Hf6Co16Si7 (space group Fm-3m, #225), (110) slab by DFT-r2SCAN -> surface energy 2.47 J/m²
LaPdPtGa2 (space group P4/nmm, #129), (103) slab by DFT-r2SCAN -> surface energy 1.17 J/m²
La2Rh2Sn (space group C2/c, #15), (021) slab by DFT-r2SCAN -> surface energy 0.99 J/m²
ZnBeO2 (space group Pna21), (120) surface by DFT-r2SCAN -> surface energy 1.28 J/m²